Calculated properties

bare NiSi(010), in the setting Pnma, whose b is the shortest axis, C atom (bonded to H and C, and to Si of the surface; one of 2 alike) of intact adsorbed C2H2, coverage 0.89 per nm² | PBEsol ΔSCF on r²SCAN+rVV10 geometries (remark: not checked against measurements; the thin slab distorts; the surface is metastable, as it has a lower form) | C 1s binding energy shift vs. C bound to H and C in gaseous C₂H₂, after adding the work function of the adsorbate-free surface: -3.39 eV
α-cristobalite SiO₂(101) surface with 4.9 single silanol groups per nm², C atom (in C9H16HfN2; bonded to 3 H and N; one of 3 alike) of the adsorbed product of the step O-Hf(C5H5)(NMe2)2* + H → O-Hf(C5H5)(NMe2)(NMeCH2)* + H2 (earlier: HfCp(NMe2)3 binds at O-H and loses NMe2 as HNMe2), coverage 0.61 × 10¹⁴ cm⁻² | HSE06 ΔSCF on r²SCAN+rVV10 geometries (remark: not checked against measurements; the product may have lower forms) | C 1s core-level shift relative to C bonded to 3 H and one N in gas-phase CpHf(NMe2)3: 0.37 eV
hydroxyl-covered monoclinic HfO₂(1̄11) with OH densities of 2.3 nm⁻² (terminal) and 2.3 nm⁻² (bridging), C atom (bonded to 3 H and C; 1.6 Å above the adsorbate-free surface's top heavy atom) of intact adsorbed ZnEt2, coverage 0.76 × 10¹⁴ cm⁻² | PBEsol ΔSCF on r²SCAN+rVV10 geometries (remark: not checked against measurements) | core-level C 1s binding-energy shift (relative to C bonded to 3 H and C in gaseous ZnEt2): -0.93 eV
uncovered (110) face of tungsten, C atom (in C8H23N4Ti; bonded to 2 H and N, and to 3 W of the surface; one of 2 alike) of reacted Ti(NMe2)4 (split into C8H23N4Ti (on W) and H (on W)), coverage 0.88 × 10¹⁴ cm⁻² | r²SCAN ΔSCF on r²SCAN+rVV10 geometries (remark: not checked against measurements; other products may be lower) | XPS chemical shift of C 1s relative to carbon bonded to 3 H and N in gaseous tetrakis(dimethylamido)titanium, corrected by adding the adsorbate-free substrate's work function: -0.39 eV | initial-state part of the C 1s shift (relative to C bonded to 3 H and N in gaseous Ti(NMe2)4, after adding the adsorbate-free surface's work function): 2.90 eV | final-state (screening) part of the C 1s shift (relative to C bonded to 3 H and N in gaseous Ti(NMe2)4, after adding the adsorbate-free surface's work function): -3.29 eV